{"formula": "KAgTe₂", "sg": "P4/nmm", "xc": "DFT (r2SCAN)", "net magnetic moment μ [Bohr magnetons per atom]": 0.00}
{"formula": "MgTiVO₄", "sg": "P4₁22", "xc": "DFT (r2SCAN)", "maximum magnetic moment on an individual atom [μ_B]": 1.89, "μ0M [T]": 0.00, "energy by which FM order is favored over the best competing order [meV per magnetic atom]": -122}